With transition-state theory on optB88-vdW//r2SCAN+rVV10, we obtain for the reaction C2H5S2* → C2H4S + SH* at a full inhibitor layer of 1,2-ethanedithiol (bound by ethanedithiol → C2H5S2* + ½ H2; 6.1 per nm²) on clean Cu(111) surface (1.48 nm² surface unit cell) (remark: r2SCAN+rVV10 missed its lab check on layers' densities and losses; its electronic state is in doubt; with estimated vibrations) a log10(r_net / s⁻¹) per site at 150 °C, competing reactions neglected of -7.8, a log10(r_net / s⁻¹) per site at 250 °C, competing reactions neglected of -3.8, a log10(r_net / s⁻¹) per site at 350 °C, competing reactions neglected of -1.1 and a log10(r_net / s⁻¹) per site at 450 °C, competing reactions neglected of 0.9.
Calculations on the reaction [C5H14NSi]* + Al(iBu)3 → iBu* + [C5H14NSi]Al(iBu)2* (Al(iBu)3 = triisobutylaluminium) at a full inhibitor layer of (dimethylamino)trimethylsilane (bound by SiMe3(NMe2) → SiC5H14N* + ½ H2; 2.0 per nm²) on bare W(110) (1.48 nm² cell, gas at 10 Pa) with transition-state theory on optB88-vdW//r2SCAN+rVV10 (remark: not checked against measurements; the product can fall back, so it assumes a further step that takes 1 s; with estimated vibrations) yield a log10(r_net / s⁻¹) per site at 150 °C, competing reactions neglected of -24.3, a log10(r_net / s⁻¹) per site at 250 °C, competing reactions neglected of -20.8 and a log10(r_net / s⁻¹) per site at 350 °C, competing reactions neglected of -19.9.
With transition-state theory on optB88-vdW//r2SCAN+rVV10, we obtain for the reaction Ru(acac)2(CO)2 → C12H13O6Ru* + H* (by C-H scission, with the H going to the surface's N; Ru(acac)2(CO)2 = bis(acetylacetonato)dicarbonylruthenium) on pristine TiN(100) (in-plane cell area 1.78 nm², pressure of the gas 10 Pa) (remark: r2SCAN+rVV10 missed its lab check on sticking probabilities; the adsorbed molecule has a nearly broken bond; the product can fall back, so it assumes a further step that takes 1 s) a log10(r_net / s⁻¹) per site at 150 °C, competing reactions neglected of -12.5, a log10(r_net / s⁻¹) per site at 250 °C, competing reactions neglected of -10.6, a log10(r_net / s⁻¹) per site at 350 °C, competing reactions neglected of -9.3 and a log10(r_net / s⁻¹) per site at 450 °C, competing reactions neglected of -8.4.
Calculations on the reaction HfCl4 → HfCl3* + Cl* at a full inhibitor layer of trimethoxy(propyl)silane (bound by Si(nPr)(OMe)3 → SiC6H15O3* + ½ H2; 1.9 per nm²) on clean Ru(0001) surface (in-plane cell area 1.57 nm², pressure of the gas 10 Pa) with transition-state theory on rev-vdW-DF2//r2SCAN+rVV10 (remark: not checked against measurements; from a constrained structure, not a true saddle; the inhibitors move aside, over an unknown barrier; the top may be a constrained point on the way into the layer; with estimated vibrations) yield a log10(r_net / s⁻¹) per site at 250 °C, competing reactions neglected of -1.3 and a log10(r_net / s⁻¹) per site at 350 °C, competing reactions neglected of -1.2.
With transition-state theory on ωB97M-V//r2SCAN+rVV10, we obtain for the reaction O-H* + GaMe3 → O-GaMe2* + CH4 (GaMe3 = trimethylgallium) at a full inhibitor layer of (dimethylamino)trimethylsilane (bound by SiMe3(NMe2) + H* → SiC3H9* + C2H7N; 2.5 per nm²), less one molecule per cell, on a-HfO₂ with a surface OH coverage of 6.7 per nm² (in-plane cell area 1.19 nm², pressure of the gas 10 Pa) (remark: not checked against measurements; one patch of a glass that a learned potential made; with estimated vibrations) a log10(r_net / s⁻¹) per site at 150 °C, competing reactions neglected of 4.3, a log10(r_net / s⁻¹) per site at 250 °C, competing reactions neglected of 3.5 and a log10(r_net / s⁻¹) per site at 350 °C, competing reactions neglected of 2.6.
With transition-state theory on HSE06-D3(BJ)//r2SCAN+rVV10, we obtain for the reaction O-[C3H9Si]* + GaMe3 → O-GaMe2* + [C3H9Si]Me (GaMe3 = trimethylgallium) at a full inhibitor layer of (dimethylamino)trimethylsilane (bound by SiMe3(NMe2) + H* → SiC3H9* + C2H7N; 2.8 per nm²) on a-SiO₂ with a surface OH coverage of 4.1 per nm² (in-plane cell area 1.45 nm², pressure of the gas 10 Pa) (remark: not checked against measurements; one patch of a glass that a learned potential made; the slab has a lower form; with estimated vibrations) a log10(r_net / s⁻¹) per site at 150 °C, competing reactions neglected of -24.5, a log10(r_net / s⁻¹) per site at 250 °C, competing reactions neglected of -20.4 and a log10(r_net / s⁻¹) per site at 350 °C, competing reactions neglected of -17.6.
Calculations on the reaction SiMe2(NMe2)2 → SiMe2(NMe2)* + NMe2* (with one of the surface's OH pulled off it and onto the Si in the product's settled form, so that the unit has no bond to the surface; SiMe2(NMe2)2 = bis(dimethylamino)dimethylsilane) on amorphous Al2O3 with 7.2 OH per nm² (1.11 nm² cell, gas at 10 Pa) with transition-state theory on optB88-vdW//r2SCAN+rVV10 (remark: r2SCAN+rVV10 missed its lab check on sticking probabilities; a product has no bond to the surface, and might desorb; one patch of a glass that a learned potential made; other bonds change too; the product can fall back, so it assumes a further step that takes 1 s; the saddle covers only part of the step; the slab has a lower form; with estimated vibrations) yield a log10(r_net / s⁻¹) per site at 150 °C, competing reactions neglected of -9.4, a log10(r_net / s⁻¹) per site at 250 °C, competing reactions neglected of -8.3, a log10(r_net / s⁻¹) per site at 350 °C, competing reactions neglected of -7.8 and a log10(r_net / s⁻¹) per site at 450 °C, competing reactions neglected of -7.8.
Calculations on the reaction O-H* + MoCl5 → O-MoCl4* + HCl at a full inhibitor layer of (dimethylamino)trimethylsilane (bound by SiMe3(NMe2) + H* → SiC3H9* + C2H7N; 3.4 per nm²), less one molecule per cell, on Si(100)-(2×1), with one OH and one H on each dimer, and every OH on the same side of the row (1.18 nm² cell, gas at 10 Pa) with transition-state theory on optB88-vdW//r2SCAN+rVV10 (remark: not checked against measurements; an electron may have moved between the precursor and the surface; its electronic state is in doubt; with estimated vibrations) yield a log10(r_net / s⁻¹) per site at 250 °C, competing reactions neglected of -2.4, a log10(r_net / s⁻¹) per site at 400 °C, competing reactions neglected of -2.2 and a log10(r_net / s⁻¹) per site at 550 °C, competing reactions neglected of -2.0.